[r²SCAN] FeTi₂₀Hf₆C₂₇ (space group #225): net spin moment = 0.05 Bohr magnetons per atom
[r2SCAN+rVV10] PtZnS₂ (space group #148): net spin moment = 0.00 Bohr magnetons per atom
[r2SCAN+rVV10] TiYLaO₅ (space group #62): net spin moment = 0.00 Bohr magnetons per atom
[r2SCAN+rVV10] Cu₄Y₃HoGe₄ (space group #186) (remark: 4f moments left out): net spin moment = 0.00 Bohr magnetons per atom
[r²SCAN] TaMg₂O₄ (space group #20): net spin moment = 0.00 Bohr magnetons per atom
[r²SCAN] AlPt₅Li₂ (space group #55): net spin moment = 0.00 Bohr magnetons per atom
[r2SCAN+U] MnCuY₂O₅ (space group #31): net spin moment = 0.00 Bohr magnetons per atom
[r2SCAN+U] CrYSr₂O₅ (space group #129): net spin moment = 0.00 Bohr magnetons per atom
[r²SCAN] LaV₃SiBi (space group #38) (remark: the magnetic order is undecided): net spin moment = 0.10 Bohr magnetons per atom
[r2SCAN+rVV10] TiO(NO3)2 (space group I-4): net spin moment = 0.00 Bohr magnetons per atom
[r²SCAN] GaPtMn (space group #216): net spin moment = 0.00 Bohr magnetons per atom; vs measured: saturation moment per atom = 1.06 μB (C1_b half-Heusler)
[r²SCAN] CoFe₃B₃ (space group #63) (remark: the magnetic order is undecided): net spin moment = 1.20 Bohr magnetons per atom
[r2SCAN+U] MoHfO₄ (space group #123): net spin moment = 0.00 Bohr magnetons per atom
[r²SCAN] MoZr₃N₅ (space group #10): net spin moment = 0.00 Bohr magnetons per atom
[r²SCAN] NbGd₂O₅ (space group #12): net spin moment = 0.00 Bohr magnetons per atom
[r²SCAN] ZnMn₃La₂Ge₄ (space group #115): net spin moment = 0.00 Bohr magnetons per atom
[r2SCAN+rVV10] SnBiGeO₅ (space group #34): net spin moment = 0.00 Bohr magnetons per atom
[r²SCAN] Sn₂PtMg (space group #166): net spin moment = 0.00 Bohr magnetons per atom
[r²SCAN] Ga2B (space group C2/c): net spin moment = 0.00 Bohr magnetons per atom
[r²SCAN] W₃SiN₆ (space group #4): net spin moment = 0.00 Bohr magnetons per atom
[r2SCAN+rVV10] Sn₂Al₂BeN₄ (space group #166): net spin moment = 0.00 Bohr magnetons per atom
[r2SCAN+rVV10] BiMoO4 (space group P-1): net spin moment = 0.00 Bohr magnetons per atom
[r²SCAN] NbZnF₆ (space group #84) (remark: the magnetic order is undecided): net spin moment = 0.12 Bohr magnetons per atom
[r²SCAN] ZrY₃P₄ (space group #166): net spin moment = 0.00 Bohr magnetons per atom